Computed values

Within DFT (r2SCAN), a TiNiSi-type LaPdSn(001) slab (15.8 Å thick layer) is found to have a γ_surf of 1.24 J/m².

Within DFT (PBEsol), an IrPtNi3Al5(110) slab [P4mm] (8.2 Å thick layer) is found to have a γ_surf of 1.76 J/m².

a PtAu3(100) slab [I4/mmm] (8.2 Å thick layer) was studied in PET-OMAD-S (machine-learned potential), where its γ_surf equals 1.43 J/m².

Within hybrid DFT (HSE06), a Na4AgCl5(11-20) slab [R-3m] (7.9 Å thick layer) (remark: doubtful: it includes the strain energy of another functional's geometry) is found to have a γ_surf of 0.30 J/m².

Within HSE12s, the (110) surface of Co2GaGe [Fm-3m] (8.1 Å film) (remark: doubtful: it includes the strain energy of another functional's geometry) is found to have a γ_surf of 0.17 J/m².

a CsReF6(11-20) slab [R-3] (8.0 Å thick layer) was studied in DFT (r2SCAN), where its γ_surf equals 0.04 J/m².

an Ag2HgGeSe4(100) slab [I-42m] (5.9 Å thick layer) was studied in DFT (PBEsol), where its γ_surf equals 0.40 J/m².

Within MS1, a tetragonal scheelite LuNbO4(001) slab (5.4 Å thick layer) (remark: doubtful: it includes the strain energy of another functional's geometry) is found to have a γ_surf of 0.84 J/m².

Within DFT (PBEsol), the (100) surface of InGaPSb [Pmm2] (6.3 Å film) is found to have a γ_surf of 0.54 J/m².

Within DFT-LDA, a MgZn4Se4Te(100) slab [Imm2] (8.2 Å thick layer) (remark: doubtful: it includes the strain energy of another functional's geometry) is found to have a γ_surf of 0.55 J/m².

The (110) surface of Cu8In [I4/mmm] (11.0 Å film) was studied in r2SCAN+SOC (remark: doubtful: it includes the strain energy of another functional's geometry), where its γ_surf equals 1.80 J/m².

Within hybrid DFT (HSE06), the (11-20) surface of YNi4GaAl2 [R-3m] (10.0 Å film) (remark: doubtful: it includes the strain energy of another functional's geometry) is found to have a γ_surf of 1.66 J/m².